DFT results

* Mo(cyclo[C(CHCH3)CHCHCHCHCH])(PhEt) adsorbed on Mo(110) precovered with 4.6 CN per nm², 1.75 nm² cell, PhEt: ethylbenzene: RPBE//rev-vdW-DF2 (remark: the same calculation in rev-vdW-DF2 missed its lab check on clean surfaces) formation energy (against Mo(s), CH4(g) and H2(g)) 20.79 eV
* Cl_O in amorphous In-Zn oxide (In:Zn = 5:1), at an O site originally bonded to In at 2.09 Å, In at 2.10 Å, In at 2.16 Å, Fermi level at the conduction band minimum, against ½Cl2 and ½O2: HSE06 (remark: a learned potential made the glass; not checked against measurements; one site in one model; may include the glass's own relaxation; includes a lasting rearrangement of the glass) formation energy (charge +1) 1.17 eV
* CHCCHCHC adsorbed on Ni(111): RPBE//rev-vdW-DF2 (remark: the same calculation in rev-vdW-DF2 missed its lab check) formation energy (against CH4(g) and H2(g)) 7.14 eV
* interstitial H in amorphous Ga-Zn oxide (Ga:Zn = 1:2), mean over sites, Fermi level at the conduction band minimum, against ½H2: HISS (remark: a learned potential made the glass; not checked against measurements; some of its traps are shallow in r2SCAN, and may ionise in a larger cell) formation energy (charge -1) 0.10 eV